First-principles data

A complex of a Zn substitutional and a Zn substitutional (Zn_Si–Zn_Si) in silicon-I (charge 0, spin 1, about D3d symmetry, nucleus: Si with 4 Si at 2.35 to 2.36 Å, 5.87 Å from the atom with the most spin, mean of 12 alike) was studied in r2SCAN on HSE06 geometries (remark: the ground state is unsure; probably depends on the cell's size; the isotropic part lacks core polarization), where its isotropic ²⁹Si hyperfine coupling a equals -0.72 MHz and its axial ²⁹Si hyperfine coupling b (A∥ = a + 2b) equals -0.56 MHz.